First-principles data

SrIr2O6 in P-31m
functional: r²SCAN+SOC
remark: doubtful: the run may have ended in a false, metastable or unconverged electronic or spin state
DOS near EF (about ±0.2 eV): 0.360 states/eV per atom
largest atomic spin magnetic moment: 0.145 μ_B
largest absolute orbital contribution to an atom's magnetic moment: 0.013 μ_B

CaAl2GaSi in I4mm
functional: DFT-HSE06
remark: without LO-TO splitting
maximum zone-center phonon frequency (no LO-TO splitting): 346 cm^-1

ScTe in P-6m2, no. 187
functional: rev-vdW-DF2
DOS near EF (about ±0.2 eV): 1.382 states/eV per atom
average band velocity magnitude at EF: 2.465 10⁵ m/s
free-carrier plasma energy averaged over all directions: 3.480 eV
in-plane Drude plasma frequency: 3.581 eV
ħω_p,c: 3.268 eV
(ρλ)_avg over directions: 12.20 10⁻¹⁶ Ω m²

Mg2TiGeSe6 in R3, no. 146
functional: DFT-PBEsol
remark: without LO-TO splitting
maximum zone-center phonon frequency (no LO-TO splitting): 267 cm^-1

Mg3YZn4 in P4/mmm, no. 123
functional: DFT-PBEsol
lowest ω_opt(Γ) (< 0 if imaginary): 44.33 cm^-1

ordered SnS0.5Te0.5 in R-3m, no. 166
functional: PET-OMAD-S (machine-learned potential)
average volume per atom: 27.0 Å3/atom

Ba3P2O8 in R-3m
functional: GLLB-SC
calculated band gap: 9.38 eV

ordered W0.75Mo0.25Te2 in P-6m2, no. 187
functional: r²SCAN+rVV10
calculated lowest direct bandgap: 0.941 eV

SrSnO3 in Cmcm, no. 63
functional: rigid-ion Morse (force field)
max. Γ phonon freq. (computed cell): 751.3 cm^-1

FeMo2Mn in F-43m, no. 216
functional: DFT-r2SCAN
DOS near EF (about ±0.2 eV): 0.907 states/eV per atom
average band velocity magnitude at EF: 3.278 10⁵ m/s
DOS spin polarization near EF: 35.17 %
largest atomic spin magnetic moment: 2.683 μ_B

Ga3AlSb3As in Pm, no. 6
functional: DFT-PBEsol
longitudinal sound speed in the polycrystalline material: 4.311 km/s
polycrystalline shear wave velocity: 2.443 km/s
elastic Debye temperature θD: 269.0 K

Zn2GeSiBiSb3 in P1, no. 1
functional: DFT-HSE06
calculated density: 5.802 g/cc
average nearest-neighbor distance ⟨dNN⟩: 2.624 Å
unit-cell parameter a: 6.139 Å
b-axis length: 6.179 Å
lattice parameter c: 7.470 Å
average distance from the Bi site to its 4 nearest neighbors: 2.717 Å

AuAgO2 in Pmna, no. 53
functional: DFT-HSE06
calculated band gap: 1.78 eV

ZrMoSi in Fmmm, no. 69
functional: DFT-PBEsol
DOS near EF (about ±0.2 eV): 0.730 states/eV per atom
VRH shear modulus G: 107.5 GPa
VRH Young's modulus: 268.9 GPa
free-carrier plasma energy averaged over all directions: 3.603 eV
(ρλ)_avg over directions: 14.07 10⁻¹⁶ Ω m²
polycrystalline Poisson's ratio ν (Hill average): 0.251

Mg2ZnCdHf2O8 in Imm2, no. 44, on the lattice of Mg2ZnCdPt2O8
functional: DFT-PBEsol
lowest ω_opt(Γ) (< 0 if imaginary): 63.43 cm^-1

Y3CuSnS7 in P6_3, no. 173, +3% biaxial strain in the (0001) plane
functional: DFT-r2SCAN
remark: without LO-TO splitting
maximum zone-center phonon frequency (no LO-TO splitting): 401 cm^-1